DFT results

| compound | system | theory | remark | core-level Zr 3d5/2 binding-energy shift (relative to the substrate's own line) [eV] |
|---|---|---|---|---|
| hydroxylated (-111) surface of monoclinic ZrO2 with 4.5 bridging OH groups per nm² | surface Zr atom (bonded to 6 O, and to O of the adsorbate; 1.8 Å below the adsorbate-free surface's top heavy atom) beside reacted H2O2 (split into HO2 (on Zr) and H (on O)), coverage 0.75 per nm² | PBEsol ΔSCF on r2SCAN+rVV10 geometries | its lab check passed, but had no case like this; other products may be lower; less sure for a transition metal in a compound | -0.01 |